First-principles data

triclinic ordered Mg<sub>1.5</sub>Zn<sub>0.5</sub>PbS<sub>2</sub>Se (P1) was studied in GGA-PBEsol, where its mean electron effective mass equals 0.59 m_e. Within HSE, rhombohedral Ba<sub>2</sub>TlNbO<sub>6</sub> (R-3) (ε_[0001] = +1.6%, uniaxial) is found to have a mean electron effective mass of 0.35 m_e. rhombohedral CaZnCdWO<sub>6</sub> (R3) was studied in r²SCAN, where its mean electron effective mass equals 1.65 m_e. Mg2In2Se3Te2 (P-3m1) was studied in vdW-DF-C09, where its mean electron effective mass equals 0.27 m_e. cubic MnRh<sub>2</sub>S<sub>4</sub> (Fd-3m) was studied in r²SCAN, where its mean electron effective mass equals 0.41 m_e. Within r²SCAN-L, rhombohedral GeHfO<sub>3</sub> (R3m) is found to have a mean electron effective mass of 0.65 m_e. orthorhombic In<sub>2</sub>Y<sub>2</sub>B<sub>3</sub>N<sub>7</sub> (Imm2) was studied in r²SCAN, where its mean electron effective mass equals 0.36 m_e. Within r²SCAN+rVV10, C6H6 (Pbca) (+2.25% biaxial strain in the (010) plane) (remark: doubtful) is found to have a mean electron effective mass of 1.70 m_e. rhombohedral PbB<sub>2</sub>SnO<sub>6</sub> (R-3) was studied in HSE, where its mean electron effective mass equals 0.51 m_e. Within GGA-PBEsol, Cd2SiGeO6 (R-3) (R-3 order with 100% unlike pairs) is found to have a mean electron effective mass of 0.23 m_e. Within TASK, ScO2 (C2/m) (-1.2% biaxial strain in the (001) plane) is found to have a mean electron effective mass of 1.47 m_e. trigonal HfRuCl<sub>6</sub> (P-31m) was studied in rev-vdW-DF2 (remark: doubtful), where its mean electron effective mass equals 1.89 m_e.